Calculated properties

1. binding of C3H2O4²⁻ to [Al(H2O)6]³⁺ in water to give [Al(C3H2O4)(H2O)4]⁺ and 2 H2O, ligand, in any protonation state: malonate: PBE0-D3(BJ)/SMD//B3LYP-D4 with 12 explicit outer waters (remark: the same calculation in ωB97M-V/SMD missed its lab check; the method's mean absolute error on like measurements is 2.2 log units) log10 of the binding constant at 25 °C 12.9